## As2Cr (P6_3/mmc)
r2SCAN results
formation energy: 0.05 eV per atom